DFT results

Calculations on a nearest-neighbor N_O–Ta_Hf pair in hafnium oxide (space group Pca2_1) (ground-state configuration in each charge state) with HSE06 (remark: its two charges lie on unlike sites or axes; not checked against measurements) yield a transition level above valence band (+1/0) of 1.61 eV, a pressure coefficient of the transition level's height above the valence band (+1/0) of 0 meV/GPa and a pressure coefficient of the transition level's depth below the conduction band (+1/0) of 8 meV/GPa.

Calculations on Ge on Si's site next to a vacancy of C in 4H-SiC (space group P63mc) (in its lowest form at each charge) with HSE06 (remark: not checked against measurements) yield a transition level above valence band (+1/0) of 1.73 eV, a pressure coefficient of the transition level's height above the valence band (+1/0) of -4 meV/GPa and a pressure coefficient of the transition level's depth below the conduction band (+1/0) of 7 meV/GPa.